DFT results

Task: estimate the r2SCAN+SOC result for the Pt-Al compound Pt₈Al in I4/mmm.
Answer: calculated band gap 0.0 eV

Q: What does r²SCAN give for the Co-Pt-Ni-Al compound CoPtNi₃Al₃ in Amm2?
A: The mean atomic volume is 12 A^3/atom.

Q: What does GGA-PBEsol give for Al₂S₂Te in I4₁md?
A: The elastic Debye temperature θ_D is 279.1 K.

Q: What does GGA-PBEsol give for the calcium zinc germanide CaZnGe in P6̄2m?
A: The lowest optical phonon frequency at Γ (imaginary shown as negative) is 97.44 cm⁻¹.

Task: estimate the HSE06 result for the (10-11) surface of alpha-quartz GeO2 in P3121 (13.8 Å film).
Answer: nearest-neighbor distance averaged over all atoms 1.708 angstrom, vertical distance between the film's topmost and bottommost nuclei 12.50 angstrom and shortest nearest-neighbor distance 1.630 angstrom

Task: estimate the r²SCAN result for the (110) surface of Ta2Ni5 in Ibam (11.0 Å film).
Answer: surface energy γ 2.4 J/m2

Task: estimate the N12-SX result for YPS in P4/nmm.
Answer: calculated band gap 0.0 eV

Q: What does SOGGA give for the Bi(As) defect in Sc₄AsSb₃ in Cmmm (1 in 4)?
A: The density of states N(E) averaged over approximately E_F ± 0.4 eV is 0.225 states/eV per atom.

Task: estimate the optB88-vdW result for the neutral V(Pd) defect in platinum palladium silicide PtPdSi in P4/nmm (24-atom cell).
Answer: density of states N(E) averaged over approximately E_F ± 0.4 eV 0.225 states/eV per atom

Q: What does GGA-PBEsol give for HfTi₂Ir₂PdZnIn₂ in Amm2?
A: The reflectance at 589 nm is 54.19 %, the real part of the complex refractive index at 589 nm is 3.408, the k at 589 nm is 3.214, the real part of the complex refractive index at 193 nm is 1.290 and the k at 193 nm is 2.159.

Q: What does MACE-MPA-0 (machine-learned potential) give for the (112̄0) facet of magnesium yttrium platinum silicide MgYPt₂Si₂ in P3̄m1 (10.5 Å film)?
A: The surface energy γ is 1.2 J/m2.

Task: estimate the HISS result for a (11-20) film of PbTe (about 11 Å thick, with Ge for the outermost Pb).
Answer: electron affinity χ 4.5 eV

Q: What does r²SCAN give for the neutral Cu(Sn) defect in Ni-Cu-Sn compound Ni₂CuSn in P4/mmm (32-atom cell, from the pure elements)?
A: The formation energy E_f is 0.5 eV.

Task: estimate the MACE-MPA-0 (machine-learned potential) result for the Al(Co) defect in CoNi₃Ge₂Si₂ in Amm2 (1 in 4).
Answer: substitution energy E_sub 1.1 eV

Q: What does GGA-PBEsol give for the Cu-Au-Sn compound Cu₄AuSn in C2?
A: The density of states N(E) averaged over approximately E_F ± 0.4 eV is 0.282 states/eV per atom.

Task: estimate the MACE-MPA-0 (machine-learned potential) result for the Fe-Pt-Pd compound Fe₂Pt₂Pd₅ in C2/m.
Answer: polycrystalline shear modulus in the Voigt-Reuss-Hill approximation 65.20 GPa, Young's modulus E in the Hill approximation 174.7 GPa, Voigt-Reuss-Hill Poisson ratio ν_VRH 0.340, aggregate compressional wave velocity V_P 4.574 km s⁻¹, S-wave velocity of the polycrystalline material 2.254 km s⁻¹ and elastic Debye temperature θ_D 306.4 K

Q: What does HSE03 give for InAl₃As₂Sb₂(112̄0) surface in P3m1 (10.6 Å film)?
A: The calculated minimum vertical band gap is 1.414 eV.

Task: estimate the HSE06 result for Ga₃PAs₂(100) surface in C2 (5.9 Å film).
Answer: calculated minimum vertical band gap 0.873 eV

Task: estimate the GGA-PBEsol result for the La-Ni-Au-Sn compound LaNiAuSn₂ in Cmme.
Answer: density of states N(E) averaged over approximately E_F ± 0.4 eV 0.422 states/eV per atom

Task: estimate the r2SCAN+SOC result for the (100) surface of V8Ir in I4/mmm (17.8 Å film).
Answer: calculated band gap 0.0 eV

Task: estimate the r²SCAN result for the La(V) defect (12-fold site) in vanadium selenide V₅Se₄ in I4/m (1 in 15).
Answer: substitution energy E_sub 3.7 eV

Q: What does r²SCAN give for the (101̄0) facet of Ti-Al compound Ti₂Al in P6₃/mmc (3.9 Å film)?
A: The nearest-neighbor distance averaged over all atoms is 2.640 angstrom, the vertical distance between the film's topmost and bottommost nuclei is 2.633 angstrom and the shortest nearest-neighbor distance is 2.579 angstrom.

Q: What does r²SCAN give for the Ir(Pb) defect in lead selenide PbSe₂ in I4/mcm (1 in 8)?
A: The substitution energy E_sub is 2.3 eV.

Q: What does SOGGA give for a (112̄0) surface slab of rubidium potassium beryllium arsenide Rb₂K₂BeAs₂ (about 8 Å thick (on the ordered crystal's own axes))?
A: The electron affinity χ is 2.4 eV.

Q: What does HSE06 give for the Co(Ta) defect (10-fold site) in tantalum silicide Ta₂Si in Pnma (1 in 16)?
A: The substitution energy E_sub is 1.0 eV.

Task: estimate the SevenNet-0 (machine-learned potential) result for the (110) surface of Ti2Nb3N5 in I4/mmm (8.6 Å film).
Answer: surface energy γ 0.9 J/m2

Q: What does GGA-PBEsol give for the Sr-Mg-In compound Sr₂Mg₅In₃ in C222?
A: The unit-cell edge length a is 6.476 angstrom, the unit cell dimension b is 6.509 angstrom and the unit-cell parameter c is 13.27 angstrom.

Q: What does rMS-RPBEl give for the Pd(Ir) defect (next to 12 Ir) in Ir-Co compound Ir₃Co in P6̄m2 (1 in 27) (remark: doubtful: it includes the strain energy of another functional's geometry)?
A: The substitution energy E_sub is 0.3 eV.

Task: estimate the GGA-PBEsol result for the La-Y compound LaY₄ in R3̄m (remark: without LO-TO splitting).
Answer: highest optical phonon frequency at Γ 134 cm⁻¹

Q: What does r²SCAN give for CaLa2RhS2O4 in P-1?
A: The mean atomic volume is 17 A^3/atom.

Task: estimate the r²SCAN result for the (110) facet of Ti-Ta-Mo compound TiTa₄Mo₅ in P4/mmm (9.0 Å film).
Answer: surface energy γ 2.7 J/m2

Q: What does HSE12s give for the (100) surface of Ti2TaNi2Al5 in P4/mbm (17.2 Å film)?
A: The calculated band gap is 0.0 eV.